DFT results

[HSE06+D3] W2MoS4Te2 (space group Cm), sheet, 1 layer: calculated band gap = 2.07 eV